When gaseous Co(vtms)(CO)(NO) (name: carbonyl(nitrosyl)(vinyltrimethylsilane)cobalt) is calculated with G0W0@ωB97X-D3(BJ)//ωB97X-D3(BJ) (remark: not checked against measurements; spin-contaminated), the binding energy of occupied level 13 (counted from the highest, with levels of like energy grouped) is 11.5 eV, the binding energy of occupied level 14 (counted from the highest, with levels of like energy grouped) is 13.7 eV, the binding energy of occupied level 15 (counted from the highest, with levels of like energy grouped) is 13.9 eV, the binding energy of occupied level 16 (counted from the highest, with levels of like energy grouped) is 13.9 eV, the binding energy of occupied level 17 (counted from the highest, with levels of like energy grouped) is 14.3 eV and the binding energy of occupied level 18 (counted from the highest, with levels of like energy grouped) is 14.7 eV.

When the (11-20) surface of wurtzite (P63mc) GaN (μ_H2O − E_H2O(gas) = -1.5 eV at 0 K, lowest-energy termination among those considered) is calculated with r2SCAN+rVV10 (remark: not checked against measurements), the water coverage is 10.5 H2O per nm².

When an O atom (bonded to 3 Al at 1.79 to 1.97 Å; 2.6 Å from the defect's centre; 3.8 Å into the amorphous Al2O3 from the electrode's outer plane) at F on O's site (2.1 Å into the amorphous Al2O3 from the electrode's outer plane) in a stack of sandwich of non-crystalline Al2O3 between TaN(001) slabs (oxygen content raised by 4.8 atoms per nm²) is calculated with r2SCAN ΔSCF (remark: atoms' shifts narrowly missed their lab check; one small model of the interface; the stack has a lower, rebuilt form; the shift's zero is unsure by a few tenths of an eV), the core-level O 1s binding-energy shift (relative to the mean line 3 to 5.5 Å from the metal in the amorphous Al2O3 without the defect) is -0.06 eV.

When an ordered monolayer of the thiol C12H10S (R-SH → RS* + ½ H2, R = biphenyl-4-yl) on clean Al(111) (2-molecule cell, 4.15 molecules/nm²) is calculated with BEEF-vdW on rev-vdW-DF2 geometries (remark: this kind of calculation missed its lab check; such changes were mostly too negative; a thicker slab binds a little more weakly), the change in work function on coating is -0.62 eV.

When aqueous-phase scission of the germanium–silicon bond in GeH2(SiH3)-SiH3 (a molecular model for SiGe) by HF (1 extra explicit H2O, 1 M etchant, direct path, no adduct) is calculated with r2SCAN-D4/SMD//B3LYP-D4 (remark: this method missed its lab check), the Gibbs energy of the reactant complex relative to the separated reactants (25 °C) is 28.5 kJ/mol, the Gibbs energy of the intermediate relative to the separated reactants (with the bond broken and a new group on the center, 25 °C) is 226.5 kJ/mol, the Gibbs energy of the second transition state relative to the separated reactants (H transfer, 25 °C) is 237.7 kJ/mol and the Gibbs energy of the product complex relative to the separated reactants (25 °C) is 22.8 kJ/mol.

We ran HSE06 on r2SCAN geometries on an O atom (bonded to 2 Ga and 1 Zn at 1.82 to 1.95 Å) in amorphous mixed oxide of indium, gallium and zinc in the atomic proportions 1:4:1 (quenched, defect-free, sample ID 4) (remark: such values missed their lab check; a learned potential made the glass) and found that its quadrupole coupling C_Q of ¹⁷O is 4.87 MHz.

We ran r2SCAN+rVV10//rev-vdW-DF2 on the surface reaction NbF5* → NbF4* + F* on silicon-terminated NbSi2(10-12) precovered with 6.5 CH3/nm² (simulation cell of 1.53 nm² in the surface plane) (remark: the same calculation in rev-vdW-DF2 missed its lab check on clean surfaces' barriers; the surface itself rearranges; the layer rearranges into a higher form than its reference, and a lower one may exist; may include a further rebuilding of the surface; only an estimate, as no saddle converged) and found that its energy of the transition state relative to the gas-phase reactant is 0.39 eV.

We ran HSE06 hybrid DFT on Au on Ti's site in tetragonal SrTiO3 (I4/mcm) (charge -2, spin 1/2, about C1 symmetry, nucleus: Sr with 11 O at 2.55 to 2.91 Å, 3.4 Å from the atom with the most spin) (remark: this charge is never the stable one; some of the distortion may be the host's own) and found that its quadrupole coupling eQVzz/h of ⁸⁷Sr is -15.1 MHz, its field-gradient asymmetry η is 0.74, its net spin on the atom (in its Voronoi cell) is -0.001 electrons and its net d spin on the atom (in its PAW sphere) is -0.001 electrons.

When interstitial F next to a vacancy of Cu in CuAl (C2/m) (vacancy on the 4i Cu site whose nearest neighbor is Al at 2.38 Å, cell with β = 125°) is calculated with r2SCAN meta-GGA, the relaxation volume (240-site supercell) is 3.1 Å³, the distance from the defect atom to the nearest Al atom is 1.80 Å, the distance from the F defect atom to the center of the vacant site is 1.56 Å and the Bader charge of the F defect atom is -1.05 e.

When substitutional B on the Al site adjacent to substitutional Y on the Al site in wurtzite AlN (P63mc) (charge +1, spin 1/2, about Cs symmetry, nucleus: Y with 5 N at 2.15 to 2.96 Å, part of the defect, 2.96 Å from the atom with the most spin) is calculated with PBEsol on HSE06 geometries (remark: the isotropic part lacks core polarization), the isotropic ⁸⁹Y hyperfine coupling a is 0.92 MHz and the axial ⁸⁹Y hyperfine coupling b (A∥ = a + 2b) is -0.71 MHz.

We ran RPBE on r2SCAN geometries on vacancy-assisted Na migration in RuSi (Pm-3m) (occupying the Ru lattice site, associated with a missing Ru atom) (remark: not checked against measurements) and found that its solute-vacancy binding energy (positive if they attract) is 0.20 eV.

We ran rev-vdW-DF2 on the reaction Ni(acac)2(g) + 4/3 Al(CH3)3(g) → Ni(s) + 4/3 Al(acac)(CH3)2(g) + 2/3 CH3C(CH2)OH(g) + 7/6 C2H4(g) + 1/3 CO2(g) (acac: acetylacetonate) (remark: this method missed its lab check, putting depositions too far uphill) and found that its electronic reaction energy is -1.96 eV, its reaction free energy with each gas at 1 bar (200 °C) is -2.73 eV, its reaction free energy with each gas at 1 bar (300 °C) is -2.88 eV and its reaction free energy with each gas at 1 bar (400 °C) is -3.03 eV.

We ran rev-vdW-DF2 on Al(EtCp)Cl adsorbed on Al-terminated NiAl(100) (remark: an adsorbate's ring lies on the surface, and has nearly left its metal; some starts fell apart, so it may be short-lived) and found that its shortest bond from adsorbate Al to surface Al is 2.54 Å, its shortest bond from adsorbate C to surface Al is 2.03 Å, its shortest bond from adsorbate Cl to surface Al is 2.37 Å, its longest C-C bond length within the adsorbate is 1.57 Å, its Al-C bond length within the adsorbate is 1.97 Å and its Al-Cl bond length within the adsorbate is 2.34 Å.

We ran r2SCAN on r2SCAN+rVV10 geometries on an O atom (bonded to H and O, and to Cu of the surface; one of 2 alike) of intact adsorbed H2O2 on bare Cu(100) (coverage 0.99 per nm²) (remark: at best metastable, as a reacted form is lower) and found that its Bader charge of O (ground state) is -0.68 e, its Bader charge of O (with the core hole, counting its charge) is -0.64 e and its adsorbate's gain of Bader electrons with the core hole (which overstates the charge transfer) is 1.01.

When an O atom (bonded to 1 In, 1 Ga and 2 Zn; 3.21 Å from the defect) at an O vacancy (charge 0; the missing O was bonded to 2 In, 1 Ga and 1 Zn; nearest metals In at 2.3 Å, In at 2.4 Å, Zn at 2.5 Å, Ga at 3.0 Å and Zn at 3.2 Å) in amorphous mixed oxide of indium, gallium and zinc in the atomic proportions 2:1:3 is calculated with r2SCAN meta-GGA (remark: not checked against measurements; a learned potential made the glass; with the core hole its sign may differ), the initial-state O 1s binding-energy shift (relative to its element's mean in the defect-free film) is 0.46 eV and the initial-state O 1s binding-energy shift (relative to the same atom without the defect) is 0.22 eV.

We ran optB88-vdW//rev-vdW-DF2 on SiH2I adsorbed on Si-terminated CoSi2(111) precovered with 0.7 iPr-dad per nm² (1.49 nm² cell, iPr-dad: 1,4-diisopropyl-1,4-diazabutadiene) (remark: the same calculation in rev-vdW-DF2 missed its lab check on clean surfaces; the clean surface's cell may differ in width) and found that its change in adsorption energy from the clean surface (positive if weaker) is -0.23 eV.